Q: What does hybrid DFT (HSE06) give for a freestanding sheet of SnPb3S2Se2 (remark: doubtful: it includes the strain energy of another functional's geometry)?
A: The energy of mixing from Sn2SSe and Pb2SSe as such sheets is 1.135 meV/atom.